DFT results

wurtzite gallium monophosphide(11-20) surface, GaP-terminated, with GaP beneath, from the bulk band edges by r²SCAN => ionisation energy 5.33 eV; vs experiment: GaP (F-43m): ionisation energy = 6.01 eV
LiSCN (Pnma), (100) surface, ending in S over C, from the bulk band edges by r²SCAN => ionisation energy 6.07 eV
corundum-type Mg4Nb2O9(10-10) surface, Mg2O2-terminated, with O beneath, from the bulk band edges by HSE => ionisation energy 7.01 eV
GdScS3(121) surface (No. 62), S-terminated, with 2 S beneath, from the bulk band edges by HSE => ionisation energy 6.53 eV